Task: estimate the r2SCAN ΔSCF on r2SCAN+rVV10 geometries result for a surface Al atom (bonded to 4 O, and to O of the adsorbate; 2.4 Å below the adsorbate-free surface's top heavy atom) beside reacted CO2 (turned into CHO3 (with OH from the slab, on Al)) on amorphous Al2O3 with a surface OH density of 7.2 nm⁻² (surface concentration Γ = 0.90 nm⁻²) (remark: one small patch, and a learned potential made the glass; the surface is metastable, as it has a lower form; its calibration, in a metal, may not carry over; other products may be lower).
Answer: Al 2p3/2 core-level binding energy (CLBE, from the surface's pre-adsorption vacuum level, aligned to one measured peak) 80.30 eV

Task: estimate the PBEsol ΔSCF on r2SCAN+rVV10 geometries result for a surface Al atom (bonded to 6 Ru and 4 Al, and to I and Hf of the adsorbate; 0.1 Å below the adsorbate-free surface's top heavy atom; one of 2 alike) beside intact adsorbed HfI4 on clean RuAl(110) slab (surface concentration Γ = 1.00 nm⁻²) (remark: its lab check passed, but had no case like this; partly dissociated, with a bond stretched by over 18%; its calibration, in a metal, may not carry over).
Answer: Al 2p3/2 binding energy (referenced to the Fermi level, calibrated to one measured line) 72.09 eV

Q: What does PBEsol ΔSCF on r2SCAN+rVV10 geometries give for a surface Al atom (bonded to 6 Ni and 4 Al, and to O of the adsorbate; level with the adsorbate-free surface's top heavy atom; one of 2 alike) beside intact adsorbed OH on clean NiAl(110) slab (surface concentration Γ = 1.08 nm⁻²) (remark: its lab check passed, but had no case like this; its calibration, in a metal, may not carry over)?
A: The Al 2p3/2 binding energy (referenced to the Fermi level, calibrated to one measured line) is 72.92 eV.